Simulation summary

* orthorhombic TaMnB₂ in Pnma, No. 62: r²SCAN electrons per atom (filled shells, Ta 5d) 3.9, band centre from the Fermi level (filled shells, Ta 5d) -3.74 eV, electrons per atom (filled shells, Mn 3d) 5.8, band centre from the Fermi level (filled shells, Mn 3d) -2.41 eV, electrons per atom (filled shells, B 2p) 2.6, band centre from the Fermi level (filled shells, B 2p) -5.03 eV
* monoclinic Ba₈Pt₃Au₂ in C2/m, No. 12: r²SCAN electrons per atom (filled shells, Ba 5p) 6.0, band centre from the Fermi level (filled shells, Ba 5p) -14.25 eV, electrons per atom (filled shells, Pt 5d) 9.5, band centre from the Fermi level (filled shells, Pt 5d) -2.99 eV, electrons per atom (filled shells, Au 5d) 9.9, band centre from the Fermi level (filled shells, Au 5d) -4.55 eV
* orthorhombic Ba₂Pt(OH)₈ in Pbca, No. 61: r²SCAN electrons per atom (filled shells, H 1s) 0.3, band centre from the valence band top (filled shells, H 1s) -6.12 eV
* tetragonal TiTaO₄ in I4₁md, No. 109: r²SCAN+U electrons per atom (filled shells, Ti 3d) 2.1, band centre from the valence band top (filled shells, Ti 3d) -3.14 eV, electrons per atom (filled shells, Ta 5d) 2.3, band centre from the valence band top (filled shells, Ta 5d) -6.23 eV, electrons per atom (filled shells, O 2p) 4.9, band centre from the valence band top (filled shells, O 2p) -4.84 eV